Computed values

Ca4BiSbO [I4mm, no. 107] by HSE06 + SOC -> undoped conductivity over relaxation time (600 K) 7.2e-05 ×10¹⁸ per Ω m s, undoped conductivity over relaxation time (900 K) 0.0046 ×10¹⁸ per Ω m s